Simulation summary

formula	symmetry	functional	result
Co3Te4	C2/m, no. 12	r2SCAN	shear elastic modulus 43.4 GPa; Young's modulus of elasticity 107 GPa; Poisson coefficient 0.23; volumetric mass density 8.00 g/cm³; bulk modulus 65.5 GPa; universal anisotropy factor AU 0.25
Mn2Co4GaGe	R-3m, no. 166	r2SCAN	bulk modulus B 203 GPa
SrLa4Cr5O15	C2/m, no. 12	r2SCAN+U	largest on-site spin moment (sphere-integrated) 2.20 Bohr magnetons
La4Ni3Sb8	I-42m, no. 121	r2SCAN+rVV10	atomic volume 25.7 Å^3/atom